DFT-r2SCAN gives Li$_{15}$Hf$_{8}$N$_{16}$ (P3m1) a cell volume per atom of 10.1 Å3/atom.